Calculated properties

Formula, Symmetry, Functional, Remark, Photon energy hν at the 1 per micron onset of direct absorption [eV], Theoretical absorption edge offset above Eg [eV], Photon energy hν at the 10 per micron onset of direct absorption [eV], Direct-transition absorption coefficient α(589 nm) [per μm], "Ideal solar cell efficiency η (thickness L = 0.5 μm, direct absorption) [%]"
Ag3PaF8, #139, r2SCAN shifted to the HSE06 gap, -, 4.14, 0.04, 4.19, 0.00, 0.0
Rb2Li2ZrO4, #12, r2SCAN shifted to the HSE06 gap, -, 5.47, 0.37, 6.20, 0.00, 0.0
C14H20N2O2S, P21, r2SCAN+rVV10 shifted to the HSE06 gap, -, 5.07, 0.05, 5.16, 0.00, 0.0
TlHoGeBr6, P312, r2SCAN+rVV10 shifted to the HSE06 gap, 4f levels left out, 4.19, 0.24, 4.21, 0.00, 0.0
KRhZnH6, #149, r2SCAN shifted to the HSE06 gap, -, 4.26, 1.22, 4.53, 0.00, 0.0
Mg2InNbN4, #31, r2SCAN shifted to the HSE06 gap, -, 4.15, 0.46, 4.56, 0.00, 0.0
Gd3CdAlS7, #173, r2SCAN shifted to the HSE06 gap, -, 3.39, 0.08, 3.55, 0.00, 1.8
Nb2Te4O13, #2, r2SCAN shifted to the HSE06 gap, -, 4.03, 0.17, 4.46, 0.00, 0.0
BaV2(P2O7)2, P-1, r2SCAN+U shifted to the HSE06 gap, -, 3.31, 0.07, 5.48, 0.00, 1.7
Rb3CdFe2F9, #5, r2SCAN+U shifted to the HSE06 gap, -, 5.44, 2.37, 6.40, 0.00, 0.0
Na3AlO3, #14, r2SCAN shifted to the HSE06 gap, -, 4.97, 0.50, 5.54, 0.00, 0.0
Ca5FeO6, #12, r2SCAN+U shifted to the HSE06 gap, -, 4.53, 1.11, 5.20, 0.00, 0.0
RbCaPbF7, Cmcm, r2SCAN shifted to the HSE06 gap, -, 5.38, 0.23, 5.78, 0.00, 0.0
Rb4CoO4, #2, r2SCAN+U shifted to the HSE06 gap, -, 3.33, 0.04, 3.57, 0.00, 2.1
Cs2TiBr4, #139, r2SCAN+U+rVV10 shifted to the HSE06 gap, -, 3.74, 1.09, 5.32, 0.00, 1.2
C11H17NO9Zn, #1, r2SCAN+rVV10 shifted to the HSE06 gap, -, 4.41, 0.03, 4.57, 0.00, 0.0
Na3PbIn3O8, #166, r2SCAN shifted to the HSE06 gap, -, 3.61, 0.58, 4.10, 0.00, 1.0
PbICl, #62, r2SCAN shifted to the HSE06 gap+SOC, -, 2.77, 0.02, 2.88, 0.00, 7.5
LiMg2OsH7, #194, r2SCAN shifted to the HSE06 gap, -, 4.85, 0.27, 5.09, 0.00, 0.0
Na3GdMn3O3(AsO4)3, #176, r2SCAN+U shifted to the HSE06 gap, -, 3.20, 0.16, 4.48, 0.00, 2.6
C13H19ClO3, P-1, r2SCAN+rVV10 shifted to the HSE06 gap, -, 5.37, 0.04, 7.15, 0.00, 0.0
Cs2CdO2, #12, r2SCAN+rVV10 shifted to the HSE06 gap, -, 3.11, 0.37, 4.09, 0.00, 4.0
Sr2GdBiO6, P21/c, r2SCAN shifted to the HSE06 gap, -, 4.02, 0.43, 4.25, 0.00, 0.0
Cd3(PO4)2, #14, r2SCAN shifted to the HSE06 gap, -, 5.46, 1.40, 6.27, 0.00, 0.0